Calculated properties

[r2SCAN+rVV10] clean Mo(110), reaction GaMe3 → GaMe2* + Me* (GaMe3 = trimethylgallium), 1.12 nm² cell (remark: not checked against measurements): reaction energy from the separated reactants to the adsorbed products = -2.89 eV
[r2SCAN+rVV10] clean Ru(0001), reaction Hf(MeCp)2Me(OMe) → Hf(MeCp)2(OMe)* + Me* (Hf(MeCp)2Me(OMe) = methoxo(methyl)bis(methylcyclopentadienyl)hafnium) at a full inhibitor layer of 3-hexyne (bound by hexyne → C6H9* + ½ H2; 3.2 per nm²), 1.57 nm² cell (remark: not checked against measurements; a product has no bond to the surface, and might desorb): reaction energy from the separated reactants to the adsorbed products = 0.25 eV
[rev-vdW-DF2//r2SCAN+rVV10] clean W(110), reaction Mo(NtBu)2(NMe2)2 → C12H29MoN4* + H* (by C-H scission; Mo(NtBu)2(NMe2)2 = bis(tert-butylimido)bis(dimethylamido)molybdenum), 1.48 nm² cell (remark: not checked against measurements): E(adsorbed products) − E(separated reactants), with the surface annealed = -5.70 eV
[rev-vdW-DF2] CH₂CNH* → CHCNH* + H* on Rh(111) (remark: not checked against measurements): reaction energy E_rxn, non-interacting separate adsorbates = 0.16 eV
[rev-vdW-DF2//r2SCAN+rVV10] amorphous SiO2 with 4.1 OH per nm², reaction O-H* + RuCp2 → O-Ru(C5H5)* + CpH (RuCp2 = bis(cyclopentadienyl)ruthenium) at a full inhibitor layer of acetic acid (bound by AcOH + OH* → C2H3O2* + H2O; 3.4 per nm²), 1.45 nm² cell (remark: not checked against measurements; one patch of a glass that a learned potential made; the separated products may be too high; the slab has a lower form): net reaction energy with reactants and products at infinite separation = 2.18 eV